Computed values

LaLuMgO4 (No. 39), at 4 GPa
functional: SCAN
electron band mass: 1.17 m0

AlO (Imm2), -1% biaxial strain in the (010) plane
functional: PBEsol
remark: doubtful
electron band mass: 0.55 m0